monoclinic hafnium dioxide, W(Hf)-Si(Hf), net spin moment: 2 μB for charge 0, 1 μB for charge -1, metastable defect configuration for charge -1 by DFT (r2SCAN) (remark: the host also self-traps holes; such values missed their lab check) => emission FWHM at 0 K for hole capture in charge state -1 0.47 eV
aluminium nitride (AlN), Ir(Al) defect, total magnetic moment 2 μB for q = 0 and 3 μB for q = -1 by DFT (r2SCAN) (remark: such values missed their lab check) => FWHM at 0 K of the luminescence from electron capture by a centre of charge 0 0.44 eV, emission FWHM at 0 K for hole capture in charge state -1 0.43 eV